First-principles data

Compound, Space group, Functional, Result
Au₄Rb₄Se₂TeS, Imm2, DFT-PBEsol, average ε∞ 4.959; n∞ (orientational average) 2.227
NbTi₂Si₂, P4/mbm, PET-OMat-S (machine-learned potential), elastic constant C44 102.9 GPa; Poisson's ratio (Voigt–Reuss–Hill average) 0.242; aggregate compressional wave velocity VP 7.379 km/s; vt (polycrystal) 4.307 km/s; Debye temperature (elastic) 569.4 K
CaSr₃N₂F₂, R3̄m, DFT-PBEsol, Debye temperature (elastic) 388.4 K
MgGaTlSe2Te2, C2, PET-MAD-S 1.6 (machine-learned potential), softest optical mode frequency at q = 0 (negative if unstable) 54.60 cm-1